## Fe3Co3Ga2 [R-3m]
SevenNet-l3i5 (machine-learned potential) results
remark: not the ground state
volume: 12 Å³/atom

## Pt5PdGe2Si [Amm2], +3% uniaxial strain along [010]
LAK results
density of states within about 0.2 eV of the Fermi level: 0.200 states/eV per atom

## RbZnCrF6 [Imma]
PBE+U results
energy of formation: -3.0 eV/atom

## Sn5MgO6 [Pm]
r²SCAN+D3(BJ) results
density: 5.733 g/cm³
mean distance to the nearest neighbour: 2.125 Å
lattice constant a: 6.070 Å
lattice constant b: 3.820 Å
lattice constant c: 8.963 Å
β of the conventional cell: 95.74 °

## W3ZrS4Se4 [P-6m2], -1.2% biaxial strain in the (0001) plane
PBE+D3(BJ) results
density of states within about 0.4 eV of the Fermi level: 0.259 states/eV per atom
energy relative to the unstrained cell: 3.695 meV/atom
mean in-plane stress, positive in tension: -2.445 GPa

## CdSbScS4 [I-4]
PET-OMAD-S (machine-learned potential) results
lowest optical phonon at the zone centre (negative if imaginary): 10.19 cm⁻¹

## ScNbMo2Fe2 [Imm2], -1% uniaxial strain along [010]
DFT-PBEsol results
density of states within about 0.2 eV of the Fermi level: 1.129 states/eV per atom
energy relative to the unstrained cell: 1.340 meV/atom
uniaxial stress, positive in tension: -2.423 GPa

## Nb3WO8 [Cmmm]
DFT-r2SCAN results
density: 7.017 g/cm³
mean distance to the nearest neighbour: 1.995 Å
lattice constant a: 6.989 Å
lattice constant b: 7.026 Å
lattice constant c: 5.691 Å